Simulation summary

At the r²SCAN+rVV10 level, a free-standing (101) slab of polar orthorhombic (Pca21) Hf0.5Zr0.5O2 with 8 cation layers (polar axis: c, ordering: alternate Hf and Zr planes, cell area: 37 Å², adsorbed per face: 3 H2O/cell, positive-to-negative face transfer: 1 H⁺/cell) (remark: not checked against measurements) shows a cation layer 7 effective coordination number (layers numbered from the +P face) of 6.9 and a cation layer 8 effective coordination number (layers numbered from the +P face) of 6.3.

At the r²SCAN+rVV10 level, a free-standing (110) slab of polar orthorhombic (Pca21) HfO2 with 8 cation layers (polar axis: c, adsorbed HCl: 3 per face, cell area: 36 Å²) (remark: not checked against measurements; some molecules are loosely bound and turn easily; sensitive to the arrangement of H) shows an ECoN in cation layer 7 (numbered from the side with the higher vacuum level) of 6.6 and an ECoN in cation layer 8 (numbered from the side with the higher vacuum level) of 6.2.

According to r²SCAN+rVV10, a free-standing (011) slab of polar orthorhombic (Pca21) ZrO2 with 8 cation layers (polar c axis, OH⁻ groups added to the positive face and H⁺ ions to the negative face, 1 of each per 38 Å² surface cell) (remark: not checked against measurements) has a cation layer 7 effective coordination number (layers numbered from the +P face) of 6.8 and a cation layer 8 effective coordination number (layers numbered from the +P face) of 5.3.